Computed values

Q: What does DFT (PBE) give for ordered Hf1.5Zr0.5N (No. 38)?
A: The formation enthalpy is -1.24 eV per atom.